Calculated properties

crystal; symmetry; theory; volume [Å³ per atom]
HfSnTi2; Cmcm; DFT (r2SCAN); 19.3
Cu2SeSnTe3Zn; P1; DFT (r2SCAN); 27.2